1. Ti5Sn3(10-11) (P6_3/mcm, hexagonal): r2SCAN+rVV10 surface energy 1.89 J/m2